DFT results

Q: What does r2SCAN+rVV10 give for Si(nPr)Cl3 adsorbed on TiN(111), with a full layer of O in the places of the next N (coverage 1.08 × 10¹⁴ cm⁻², molecular state) (remark: an idealized termination)?
A: The min. nonbonded d(Cl···Ti), Cl in adsorbate, Ti in surface is 4.09 Å.